Calculated properties

solid Hf(C12H24N3)2Cl2 (C12H24N3 has SMILES CC(C)N=C([N-]C(C)C)N1CCCCC1), molecular solid, P-1, 2 f.u. per primitive cell, assumed isostructural with the titanium analogue / rev-vdW-DF2 / average Hf–Cl bond length: 2.436 Å / average Hf–N bond length: 2.199 Å / minimum intermolecular H–H distance: 2.09 Å / shortest intermolecular d(Cl···H): 2.71 Å / shortest intermolecular d(C···H): 2.77 Å